Calculated properties

Within r2SCAN meta-GGA, AlN4Sc3 [I4/mmm] (at 10 GPa) is found to have a change in volume of -4.082 %.

Within r2SCAN meta-GGA, 2H-copper aluminum dioxide [P6_3/mmc] (at 8 GPa) is found to have a change in volume of -3.957 %.

Within r2SCAN meta-GGA, phi-AgIn2 (at 2 GPa) is found to have a change in volume of -2.959 %.

Fe3Co4Ge [P4/mmm] (at 8 GPa) was studied in r2SCAN meta-GGA, where its change in volume equals -3.660 %.